Calculated properties

According to transition-state theory on r2SCAN+rVV10 (no better than guessing on published processes), the initial uptake of tricarbonyl(trimethylenemethane)ruthenium after the inhibitor (dimethylamino)trimethylsilane (100 Pa; a full layer wherever it stays) on clean (0001) face of ruthenium versus the (0001) face of β-Si$_{3}$N$_{4}$ carrying 6.0 OH and 6.0 NH groups per square nanometer (gas-phase precursor at a pressure of 10 Pa) (remark: this method missed its lab check on sticking probabilities; first steps on ideal surfaces, not a film's selectivity; the limits are for a further step that takes 1 s or no time; the slab has a lower form; this approach missed its lab check on selectivity; uptake on Ru(0001) is rough; uptake on hydroxylated Si3N4 is rough) has a lower limit of log10 of the uptake rate on Ru(0001) over that on hydroxylated Si3N4 (150 °C) of 10.8, a lower limit of log10 of the uptake rate on Ru(0001) over that on hydroxylated Si3N4 (250 °C) of 8.6, a lower limit of log10 of the uptake rate on Ru(0001) over that on hydroxylated Si3N4 (350 °C) of 7.1, a upper limit of log10 of the uptake rate on Ru(0001) over that on hydroxylated Si3N4 (150 °C) of 20.0, a upper limit of log10 of the uptake rate on Ru(0001) over that on hydroxylated Si3N4 (250 °C) of 15.9 and a upper limit of log10 of the uptake rate on Ru(0001) over that on hydroxylated Si3N4 (350 °C) of 13.1.